Relaxed structures from a DFT study of these cases:
- Ag in place of one Mo atom in the top plane of the Mo(111) surface
- Ag in place of one Mo atom 0.7 Å below the Mo(111) surface
- Ag in place of one Mo atom 2.5 Å below the Mo(111) surface
- Ag in place of one Mo atom 5.2 Å below the Mo(111) surface

They can include metastable forms, forms that only their symmetry keeps from distorting, and reference structures, such as a clean host or a free molecule. Many lattices were held, and may come from another functional. Learned potentials proposed many of the starting structures, and made any amorphous part.

A slab (1 Ag and 35 Mo atoms), relaxed in rev-vdW-DF2 with the first 9 atoms held:
36
Lattice="7.7127 0 0 -3.8564 6.6794 0 0 0 23.5" pbc="T T F"
Mo 2.571 0 5.5
Mo -1.286 2.227 5.5
Mo 2.571 4.453 5.5
Mo 5.142 0 6.409
Mo 1.286 2.227 6.409
Mo -2.571 4.453 6.409
Mo 0 0 7.318
Mo 3.856 2.227 7.318
Mo 0 4.453 7.318
Mo 2.572 0.002 8.084
Mo 6.425 2.226 8.084
Mo 2.572 4.451 8.084
Mo 5.141 0.002 9.056
Mo 1.288 2.227 9.056
Mo 5.141 4.451 9.056
Mo 0 0 9.958
Mo 3.856 2.226 9.98
Mo 0 4.453 9.958
Mo 2.572 0.002 10.892
Mo 6.425 2.226 10.892
Mo 2.572 4.451 10.892
Mo 1.27 2.226 11.809
Mo -2.563 4.466 11.809
Mo 1.293 6.666 11.809
Mo 0 0 12.704
Mo 0 4.453 12.705
Mo 3.856 2.226 12.763
Mo 2.596 0.044 13.648
Mo 6.376 2.226 13.648
Mo 2.597 4.409 13.648
Mo 1.209 2.226 14.41
Mo -2.533 4.519 14.41
Mo 1.324 6.613 14.41
Mo 0 0 15.155
Mo 0 4.453 15.155
Ag 3.856 2.226 15.52

A slab (1 Ag and 35 Mo atoms), relaxed in rev-vdW-DF2 with the first 9 atoms held:
36
Lattice="7.7127 0 0 -3.8564 6.6794 0 0 0 23.5" pbc="T T F"
Mo 2.571 0 5.5
Mo -1.286 2.227 5.5
Mo 2.571 4.453 5.5
Mo 5.142 0 6.409
Mo 1.286 2.227 6.409
Mo -2.571 4.453 6.409
Mo 0 0 7.318
Mo 3.856 2.227 7.318
Mo 0 4.453 7.318
Mo 2.573 0 8.075
Mo 6.426 2.225 8.075
Mo 2.57 4.455 8.075
Mo 5.142 0 9.071
Mo 1.285 2.227 9.054
Mo -2.571 4.453 9.054
Mo 0.012 0 9.955
Mo 3.85 2.237 9.955
Mo -0.006 4.442 9.955
Mo 2.577 0 10.889
Mo 6.424 2.221 10.889
Mo 2.567 4.459 10.888
Mo 5.142 0 11.762
Mo 1.285 2.226 11.796
Mo -2.571 4.453 11.796
Mo 7.684 -0.001 12.698
Mo 3.87 2.202 12.698
Mo 0.015 4.477 12.699
Mo 2.53 0 13.703
Mo -1.266 2.261 13.704
Mo 2.593 4.415 13.703
Mo 1.286 2.226 14.44
Mo -2.571 4.452 14.44
Ag 1.286 6.674 14.692
Mo 0.132 0.001 15.148
Mo 3.793 2.337 15.146
Mo -0.067 4.337 15.148

A slab (1 Ag and 35 Mo atoms), relaxed in rev-vdW-DF2 with the first 9 atoms held:
36
Lattice="7.7127 0 0 -3.8564 6.6794 0 0 0 23.5" pbc="T T F"
Mo 2.571 0 5.5
Mo -1.286 2.227 5.5
Mo 2.571 4.453 5.5
Mo 5.142 0 6.409
Mo 1.286 2.227 6.409
Mo -2.571 4.453 6.409
Mo 0 0 7.318
Mo 3.856 2.227 7.318
Mo 0 4.453 7.318
Mo 2.571 0 8.076
Mo -1.286 2.226 8.076
Mo 2.571 4.453 8.076
Mo 5.148 0.011 9.065
Mo 1.292 2.216 9.065
Mo 5.129 4.453 9.065
Mo 0 4.453 9.917
Mo 0 0 9.958
Mo 3.856 2.226 9.958
Mo -1.273 2.249 10.916
Mo 2.545 4.453 10.916
Mo -1.272 6.657 10.916
Mo 5.169 0.046 11.8
Mo 1.312 2.181 11.8
Mo 5.089 4.453 11.8
Mo 0 0 12.718
Mo 3.856 2.227 12.718
Ag 0 4.452 12.661
Mo 2.555 0.028 13.764
Mo 6.411 2.198 13.764
Mo 2.603 4.453 13.764
Mo 1.251 2.286 14.44
Mo -2.501 4.453 14.44
Mo 1.252 6.621 14.441
Mo 0.001 -0.001 15.152
Mo 3.856 2.227 15.152
Mo 0.003 4.456 15.351

A slab (1 Ag and 35 Mo atoms), relaxed in rev-vdW-DF2 with the first 9 atoms held:
36
Lattice="7.7127 0 0 -3.8564 6.6794 0 0 0 23.5" pbc="T T F"
Mo 2.571 0 5.5
Mo -1.286 2.227 5.5
Mo 2.571 4.453 5.5
Mo 5.142 0 6.409
Mo 1.286 2.227 6.409
Mo -2.571 4.453 6.409
Mo 0 0 7.318
Mo 3.856 2.227 7.318
Mo 0 4.453 7.318
Mo 2.581 0.017 8.1
Mo 6.408 2.226 8.1
Mo 2.581 4.436 8.1
Mo 1.248 2.227 9.038
Mo -2.552 4.485 9.038
Mo 1.304 6.647 9.038
Mo 0 0 9.979
Ag 3.856 2.227 10.031
Mo 0 4.453 9.98
Mo -1.225 2.226 10.915
Mo 2.54 4.506 10.915
Mo -1.316 6.626 10.915
Mo 5.13 0.021 11.817
Mo 1.309 2.226 11.817
Mo 5.13 4.433 11.817
Mo 0 0 12.738
Mo 0 4.453 12.738
Mo 3.856 2.226 12.791
Mo -1.281 2.227 13.705
Mo 2.568 4.457 13.705
Mo -1.288 6.676 13.705
Mo 1.277 2.226 14.46
Mo -2.567 4.46 14.46
Mo 1.29 6.672 14.46
Mo 0 0 15.192
Mo 3.856 2.227 15.204
Mo 0 4.453 15.192
